Computed values

Formula	Symmetry	System	Method	Frequency below which heat is carried in 100 nm grains (50%) [cm-1]	Frequency below which heat is carried in 100 nm grains (90%) [cm-1]
monoclinic CrSbS4	C2/m	temp. 300 K	r²SCAN+rVV10	92	172
Sr2InOsO6	P21/c	at 600 K	r²SCAN	69	533